KLaIn2Cl6 (space group R3)
functional: r²SCAN
elastic constant C13: 8.87 GPa
elastic constant C33: 8.46 GPa
elastic constant C44: 4.56 GPa
Poisson's ratio (Hill average): 0.387
longitudinal speed of sound in a polycrystal: 2.247 km/s
transverse speed of sound in a polycrystal: 0.965 km/s

ordered In0.2Al0.8Sb0.4As0.6 (space group I-4m2)
functional: HSE
elastic constant C13: 46.50 GPa
elastic constant C33: 96.54 GPa
elastic constant C44: 45.98 GPa
Poisson's ratio (Hill average): 0.260
Vickers hardness (empirical estimate): 5.467 GPa
longitudinal speed of sound in a polycrystal: 5.073 km/s